* NiPdO₃ (nickel palladium oxide) (space group C2/c, No. 15): r²SCAN+U electrons per atom (filled shells, Ni 3d) 8.1, band centre from the valence band top (filled shells, Ni 3d) -3.45 eV, electrons per atom (filled shells, Pd 4d) 7.9, band centre from the valence band top (filled shells, Pd 4d) -4.23 eV, electrons per atom (filled shells, O 2p) 5.0, band centre from the valence band top (filled shells, O 2p) -3.87 eV
* ordered CaGe₀.₅Si₀.₅ (space group P2₁/m, No. 11): DFT (r2SCAN) electrons per atom (filled shells, Ge 4s) 1.6, band centre from the Fermi level (filled shells, Ge 4s) -8.87 eV, electrons per atom (filled shells, Ge 4p) 3.6, band centre from the Fermi level (filled shells, Ge 4p) -2.83 eV, electrons per atom (filled shells, Si 3p) 3.6, band centre from the Fermi level (filled shells, Si 3p) -2.71 eV
* C₁₆H₂₄Cl₆N₂Pt (space group P1̄, No. 2): r²SCAN+rVV10 electrons per atom (filled shells, N 2p) 3.5, band centre from the valence band top (filled shells, N 2p) -6.47 eV, electrons per atom (filled shells, H 1s) 0.6, band centre from the valence band top (filled shells, H 1s) -4.75 eV, electrons per atom (filled shells, Pt 5d) 8.0, band centre from the valence band top (filled shells, Pt 5d) -3.15 eV
* Ba₂Ag₄Bi₃Sb (barium silver bismuth antimonide) (space group P4̄m2, No. 115): r²SCAN+rVV10 electrons per atom (filled shells, Bi 6p) 4.1, band centre from the Fermi level (filled shells, Bi 6p) -2.43 eV, electrons per atom (filled shells, Sb 5s) 1.8, band centre from the Fermi level (filled shells, Sb 5s) -9.20 eV, electrons per atom (filled shells, Sb 5p) 3.9, band centre from the Fermi level (filled shells, Sb 5p) -2.84 eV
* Ba₂MnScS₅ (barium manganese scandium sulfide) (space group Cmc2₁, No. 36): r²SCAN+rVV10 electrons per atom (filled shells, Ba 5p) 6.0, band centre from the valence band top (filled shells, Ba 5p) -12.00 eV, electrons per atom (filled shells, Mn 3d) 5.4, band centre from the valence band top (filled shells, Mn 3d) -2.75 eV, electrons per atom (filled shells, Sc 3d) 1.6, electrons per atom (filled shells, S 3p) 5.1
* Na₅PaO₅ (sodium protactinium oxide) (space group C2/m, No. 12): DFT (r2SCAN) electrons per atom (filled shells, Pa 6d) 1.8, band centre from the valence band top (filled shells, Pa 6d) -2.56 eV, electrons per atom (filled shells, Pa 5f) 1.5, band centre from the valence band top (filled shells, Pa 5f) -1.27 eV, electrons per atom (filled shells, O 2p) 5.0, band centre from the valence band top (filled shells, O 2p) -1.47 eV
* Ca₂MgCl₆ (calcium magnesium chloride) (space group C2/m, No. 12): r²SCAN+rVV10 electrons per atom (filled shells, Cl 3p) 5.7, band centre from the valence band top (filled shells, Cl 3p) -1.35 eV
* ScMnRu₂C (scandium manganese ruthenium carbide) (space group P4/mmm, No. 123): DFT (r2SCAN) electrons per atom (filled shells, Sc 3d) 1.7, band centre from the Fermi level (filled shells, Sc 3d) -2.24 eV, electrons per atom (filled shells, Mn 3d) 5.6, band centre from the Fermi level (filled shells, Mn 3d) -2.59 eV, electrons per atom (filled shells, Ru 4d) 7.2, band centre from the Fermi level (filled shells, Ru 4d) -2.42 eV